Calculated properties

Crystal, Space group, Case, Method, Remark, Result, observed
Ag18MnN6Se5O18, P1, -, HSEsol, the magnetic order is undecided, maximum local moment m_max 1.34 μ_B; J_s 0.02 T, -
CeCo2Si2, I4/mmm, -, DFT (r2SCAN), -, rms Fermi velocity 2.65 10⁵ m/s; plasma frequency along the a axis 3.28 eV; intraband plasma frequency for b-axis polarisation 3.28 eV; plasma energy along the c direction 3.64 eV, -
NbMnGe, P-62m, neutral Va_Mn, DFT (r2SCAN), -, change in total supercell magnetisation on introducing a vacancy 2.43 μ_B, -
AuCu3-type ScGa3(211), -, -, DFT (r2SCAN), -, work function φ 3.99 eV, -
Ag2In2Se3S, C2, Al_i, "the study of a defect (r2SCAN+rVV10, against HSE06's band edges)", -, "E_form (mid-gap Fermi level, growth conditions favoring the defect) 3.27 eV; midgap interstitial formation energy E_form relative to the elemental phase 0.67 eV", -
Y2Ir5B4, Fmmm, -, DFT (r2SCAN), -, enthalpy of formation -0.83 eV atom⁻¹, -
SrPd, Cmcm, -, DFT (PBEsol), -, density 6.17 g/cm^3; energy relative to competing phases 2 meV/atom; density of states at the Fermi energy 0.26 per eV per atom, -
Te2O5, P21, -, HSE06+D3, -, calculated direct band gap 3.68 eV; calculated energy gap including spin-orbit interaction 3.40 eV; density 5.85 g/cm^3; energy relative to competing phases 1 meV/atom, density = 5.69 g/cm³
Na2Cu4In3(112), C2/m, -, DFT (r2SCAN), perhaps lowered by a distortion, E_surf 0.39 J/m², -
Zr2Mn3Ni, P63/mmc, -, DFT (r2SCAN), -, bulk modulus B 108 GPa, -
BaMg2Ga2N4, Cm, -, DFT (r2SCAN), -, shear elastic modulus 82 GPa; elastic modulus 203 GPa, -
rock-salt TaC, Fm-3m, "(100) surface, sites: 1", "RPA, on RPBE's structures", -, hydrogen adsorption energy in the random phase approximation 0.08 eV, -
La4B2N5, C2/m, (111) surface, DFT (r2SCAN), -, work function φ 2.30 eV, -
Fe5SiB2(114), I4/mcm, -, DFT (r2SCAN), -, E_surf 2.48 J/m², -
InNbO3, Fd-3m, -, DFT (r2SCAN), -, enthalpy of formation -2.29 eV atom⁻¹, -
Y2O2(O2), C2/m, -, DFT (r2SCAN), without LO-TO splitting, highest-frequency Γ mode without LO–TO splitting 885 1/cm, -